Computed values

Within DFT-r2SCAN, CuScS2 in P3m1 is found to have a formation energy of -1.50 eV/atom.

Hf4Ni3Pd9 in P-6m2 was studied in DFT-r2SCAN, where its formation energy equals -0.75 eV/atom.

Sc6Ti10C15 in Im-3m was studied in DFT-r2SCAN, where its formation energy equals -0.76 eV/atom.

Within r2SCAN+rVV10, K2AgBi in Cmcm is found to have a formation energy of -0.40 eV/atom.